Calculated properties

Within GGA-PBEsol, BaCuSn3 (I4mm) (-0.5% biaxial strain in the (100) plane) is found to have a theoretical bandgap of 0.0 eV.

Within HSE06, InGaAlP3 (Imm2) is found to have a theoretical bandgap of 2.2 eV.

Y₂ScInN₄ (Pmmm) was studied in HSE06, where its theoretical bandgap equals 1.7 eV.

Within HSE06, Al4P2AsSb (I-4) is found to have a theoretical bandgap of 1.8 eV.

V₂Mn₃Al (Cmmm) (under uniaxial strain of +1.6% in the [100] direction, other dimensions fixed) was studied in r²SCAN+rVV10 (remark: doubtful), where its theoretical bandgap equals 0.0 eV.

Within HISS, Sc₂InC (R3̄m) is found to have a theoretical bandgap of 0.0 eV.

NbCo₂Si₂ (I4/mmm) was studied in HISS, where its theoretical bandgap equals 0.0 eV.

TaRh₂Al₃ (P4mm) was studied in GGA-PBEsol, where its theoretical bandgap equals 0.0 eV.

Mg₃ZnSe₄ (Amm2) (biaxially strained by +2% in the (010) plane, cell otherwise fixed) was studied in DD-r²SCANH, where its theoretical bandgap equals 3.8 eV.

Within HSE06, Rb₂RuClBr₅ (I4mm) (remark: doubtful) is found to have a theoretical bandgap of 1.6 eV.

Within PBE0+SOC, MgCd3STe3 (P3m1) is found to have a theoretical bandgap of 2.0 eV.

Within AK13, MgAg₂SiTe₄ (I4̄) is found to have a theoretical bandgap of 1.8 eV.

TiNb₅Fe₄Pd₂ (I4/mmm) was studied in HSE06, where its theoretical bandgap equals 0.0 eV.

Within HISS+SOC, ZnAt2 (P-3m1) is found to have a theoretical bandgap of 1.5 eV.

BaAu₂Ga₂ (I4/mmm) was studied in HSEsol, where its theoretical bandgap equals 0.0 eV.

Within HSE06, HgCd₃SeTe₃ (R3m) is found to have a theoretical bandgap of 0.5 eV.